Task: estimate the PBE+U result for RbCoNb2O7 (P2/c).
Answer: total magnetic moment per atom 0.00 μ_B/atom

Q: What does RPBE give for ZrTiNbN3 (Imm2) (ε_biax = +1.6% in the (001) plane, all other strains zero)?
A: The density of states N(E) averaged over approximately EF ± 0.2 eV is 0.434 states/eV per atom, the strain energy per atom is 10.89 meV/atom and the average in-plane stress (tensile positive) is 9.086 GPa.

Q: What does optB88-vdW give for Cs2Ca2Cl3Br3 (Pmm2) (remark: doubtful)?
A: The hole effective mass (harmonic mean over directions) is 1.460 mₑ.

Task: estimate the DFT (LDA) result for CdZn6O7 (Imm2) (+0.8% (010) biaxial strain).
Answer: hole effective mass (harmonic mean over directions) 0.207 mₑ